DFT results

Formula; System; Functional; Product O-C bond length (new bond) [Å]
α-cristobalite SiO2(101) with 4.9 single silanols per nm²; "etch step (*O)SiF3 + COF2(g) → *OCOF + SiF4(g) (COF2 breaking the last Si-O back bond; once the site has reacted with 2 HF), 1.63 nm² cell"; r²SCAN+rVV10; 1.31